Simulation summary

At the HSE06 ΔSCF on r2SCAN+rVV10 geometries level, a surface Hf atom (bonded to 4 O and 2 F, and to N of the adsorbate; 1.0 Å below the adsorbate-free surface's top heavy atom) beside intact adsorbed NH3 on monoclinic HfO2(001) after fluorination, with 7.6 F atoms/nm² in bridge sites (coverage 0.95 per nm²) (remark: its lab check passed, but had no case like this; one of several forms of this termination; the surface is metastable, as it has a lower form; its calibration, in a metal, may not carry over; less sure for a transition metal in a compound) shows a Hf 4f7/2 core ionization energy (relative to the vacuum level of the surface with no adsorbate, calibrated using one experimental peak) of 22.63 eV.